{"formula": "gaseous IrO(hfac)(CO)2", "case": "hfac: hexafluoroacetylacetonate", "xc": "ωB97M-V//ωB97X-D3(BJ)", "2S + 1 of the lowest-energy spin state": 1}
{"formula": "gaseous Pd(OH)(hfac)⁻", "case": "anion of: (hexafluoroacetylacetonato)(hydroxo)palladium", "xc": "ωB97M-V//ωB97X-D3(BJ)", "ground-state 2S + 1 value": 2}
{"formula": "gaseous Co(OAc)3⁻", "case": "anion of: tris(acetato)cobalt", "xc": "ωB97M-V//ωB97X-D3(BJ)", "ground-state 2S + 1 value": 4}
{"formula": "gaseous F", "xc": "ωB97M-V//ωB97X-D3(BJ)", "2S + 1 of the lowest-energy spin state": 2}
{"formula": "gaseous W(CH3O)Br4", "xc": "ωB97M-V//ωB97X-D3(BJ)", "2S + 1 of the lowest-energy spin state": 2}
{"formula": "gaseous Fe(OAc)3⁻", "case": "anion of: tris(acetato)iron", "xc": "ωB97M-V//ωB97X-D3(BJ)", "ground-state 2S + 1 value": 5}
{"formula": "gaseous Ru(tmm)Cl2(CO)2", "case": "tmm: trimethylenemethane", "xc": "ωB97M-V//ωB97X-D3(BJ)", "remark": "a species has a lower, rearranged form", "2S + 1 of the lowest-energy spin state": 1}
{"formula": "gaseous W(OH)Br4", "xc": "ωB97M-V//ωB97X-D3(BJ)", "2S + 1 of the lowest-energy spin state": 2}
{"formula": "gaseous Re(SiH2Cl)Cl4", "xc": "ωB97M-V//ωB97X-D3(BJ)", "2S + 1 of the lowest-energy spin state": 3}
{"formula": "gaseous Mo(N(CH3)2)Br3", "xc": "ωB97M-V//ωB97X-D3(BJ)", "2S + 1 of the lowest-energy spin state": 3}